Simulation summary

MoON [Pmmn, orthorhombic] | r2SCAN meta-GGA | transport spin polarisation Pt (negative for minority spin): 0.00 % | lowest plasma frequency ωp along any direction: 0.43 eV | intraband plasma frequency maximised over crystal directions: 6.91 eV | ρλ product: 14.6 10⁻¹⁶ Ω m² | minimum ρλ over the transport axes: 5.8 10⁻¹⁶ Ω m² | ρλ along the worst axis: 888.1 10⁻¹⁶ Ω m²
MgHf3S6 [R-3, rhombohedral] | r²SCAN+rVV10 | transport spin polarisation Pt (negative for minority spin): 0.00 % | rms group velocity of electrons at the Fermi energy: 5.72 10⁵ m/s | lowest plasma frequency ωp along any direction: 0.84 eV | ρλ product: 20.7 10⁻¹⁶ Ω m² | minimum ρλ over the transport axes: 14.0 10⁻¹⁶ Ω m² | ρλ along the worst axis: 415.8 10⁻¹⁶ Ω m²
Ti3GeC2 [P63/mmc, hexagonal] | r2SCAN meta-GGA | transport spin polarisation Pt (negative for minority spin): 0.00 % | lowest plasma frequency ωp along any direction: 4.10 eV | intraband plasma frequency maximised over crystal directions: 4.38 eV | ρλ product: 15.5 10⁻¹⁶ Ω m² | minimum ρλ over the transport axes: 14.8 10⁻¹⁶ Ω m² | ρλ along the worst axis: 17.0 10⁻¹⁶ Ω m²
Sn2OF5 [C2, monoclinic] | r2SCAN meta-GGA | transport spin polarisation Pt (negative for minority spin): 0.00 % | lowest plasma frequency ωp along any direction: 3.01 eV | intraband plasma frequency maximised over crystal directions: 3.86 eV | ρλ product: 31.9 10⁻¹⁶ Ω m² | minimum ρλ over the transport axes: 26.2 10⁻¹⁶ Ω m² | ρλ along the worst axis: 37.1 10⁻¹⁶ Ω m²
Sn4As3Se [I4/mmm] | r2SCAN meta-GGA | transport spin polarisation Pt (negative for minority spin): 0.00 % | lowest plasma frequency ωp along any direction: 5.67 eV | intraband plasma frequency maximised over crystal directions: 6.24 eV | ρλ product: 15.6 10⁻¹⁶ Ω m² | minimum ρλ over the transport axes: 14.8 10⁻¹⁶ Ω m² | ρλ along the worst axis: 16.0 10⁻¹⁶ Ω m²
Ta4ReRu [Cmmm, orthorhombic] | r2SCAN meta-GGA | transport spin polarisation Pt (negative for minority spin): 0.00 % | lowest plasma frequency ωp along any direction: 4.22 eV | intraband plasma frequency maximised over crystal directions: 5.39 eV | ρλ product: 15.7 10⁻¹⁶ Ω m² | minimum ρλ over the transport axes: 12.6 10⁻¹⁶ Ω m² | ρλ along the worst axis: 22.3 10⁻¹⁶ Ω m²
ScZrTi [P-6m2, hexagonal] | r²SCAN+rVV10 | transport spin polarisation Pt (negative for minority spin): 0.00 % | rms group velocity of electrons at the Fermi energy: 2.66 10⁵ m/s | lowest plasma frequency ωp along any direction: 2.36 eV | ρλ product: 17.7 10⁻¹⁶ Ω m² | minimum ρλ over the transport axes: 12.4 10⁻¹⁶ Ω m² | ρλ along the worst axis: 22.5 10⁻¹⁶ Ω m²
Sb4AsTe4 [P-3m1, trigonal] | r2SCAN meta-GGA | transport spin polarisation Pt (negative for minority spin): 0.00 % | lowest plasma frequency ωp along any direction: 3.90 eV | intraband plasma frequency maximised over crystal directions: 5.15 eV | ρλ product: 18.4 10⁻¹⁶ Ω m² | minimum ρλ over the transport axes: 16.1 10⁻¹⁶ Ω m² | ρλ along the worst axis: 25.5 10⁻¹⁶ Ω m²
NaCa2 [P-3m1, trigonal] | r2SCAN meta-GGA | transport spin polarisation Pt (negative for minority spin): -17 % | lowest plasma frequency ωp along any direction: 2.71 eV | intraband plasma frequency maximised over crystal directions: 4.22 eV | ρλ product: 23.9 10⁻¹⁶ Ω m² | minimum ρλ over the transport axes: 16.1 10⁻¹⁶ Ω m² | ρλ along the worst axis: 31.6 10⁻¹⁶ Ω m²
Dy4ScS7 [C2/m, monoclinic] | r²SCAN+rVV10 | transport spin polarisation Pt (negative for minority spin): 0.00 % | rms group velocity of electrons at the Fermi energy: 5.89 10⁵ m/s | lowest plasma frequency ωp along any direction: 0.95 eV | ρλ product: 61.4 10⁻¹⁶ Ω m² | minimum ρλ over the transport axes: 27.3 10⁻¹⁶ Ω m² | ρλ along the worst axis: 284.8 10⁻¹⁶ Ω m²
Sc4Zr5 [R-3m, rhombohedral] | r2SCAN meta-GGA | transport spin polarisation Pt (negative for minority spin): 0.00 % | lowest plasma frequency ωp along any direction: 1.33 eV | intraband plasma frequency maximised over crystal directions: 3.28 eV | ρλ product: 19.3 10⁻¹⁶ Ω m² | minimum ρλ over the transport axes: 13.9 10⁻¹⁶ Ω m² | ρλ along the worst axis: 82.0 10⁻¹⁶ Ω m²
KBaHfWO6 [F-43m] | r²SCAN+rVV10 | transport spin polarisation Pt (negative for minority spin): 0.00 % | rms group velocity of electrons at the Fermi energy: 5.38 10⁵ m/s | lowest plasma frequency ωp along any direction: 3.53 eV | ρλ product: 21.2 10⁻¹⁶ Ω m² | minimum ρλ over the transport axes: 21.2 10⁻¹⁶ Ω m² | ρλ along the worst axis: 21.2 10⁻¹⁶ Ω m²